DFT results

Calculations on a freestanding Hf0.5Zr0.5O2 membrane with (010) faces and 6 cation layers, derived from the antipolar orthorhombic Pbca polymorph (orientation given for a 10.0 Å × 5.2 Å × 5.1 Å cell, alternating hafnium and zirconium planes, biaxial strain ε = -3%, bare surfaces) with r2SCAN+rVV10 (remark: not checked against measurements) yield an in-plane normal stress of the equally strained bulk along the 4.91 Å lattice vector (positive in tension) of -12.32 GPa, an in-plane stress perpendicular to the 4.91 Å cell edge in the bulk crystal at the same strain (tensile positive) of -11.36 GPa, a magnitude of the in-plane shear component of the bulk stress tensor at the same strain (x along the 4.91 Å cell vector) of 0.01 GPa, a surface stress f along the 4.91 Å cell axis (f > 0 for tension) of 1.76 N/m, an in-plane surface stress normal to the 4.91 Å lattice vector (positive = tensile) of 0.87 N/m and an abs. shear surface stress (along the 4.91 Å cell axis) of 1.67 N/m.
With r2SCAN+rVV10, we obtain for a free-standing (001) film of 6 cation layers cut from polar orthorhombic (Pca21) ZrO2 (polar axis c, at -3% biaxial strain, with 1 × (OH⁻ added on the positive face and H⁺ added on the negative face) per 25 Å² cell) (remark: not checked against measurements) an in-plane normal stress of the equally strained bulk along the 4.91 Å lattice vector (positive in tension) of -14.49 GPa, an in-plane stress perpendicular to the 4.91 Å cell edge in the bulk crystal at the same strain (tensile positive) of -15.93 GPa, a magnitude of the in-plane shear component of the bulk stress tensor at the same strain (x along the 4.91 Å cell vector) of 0.03 GPa, a surface stress f along the 4.91 Å cell axis (f > 0 for tension) of 3.32 N/m, an in-plane surface stress normal to the 4.91 Å lattice vector (positive = tensile) of 0.55 N/m and an abs. shear surface stress (along the 4.91 Å cell axis) of 2.47 N/m.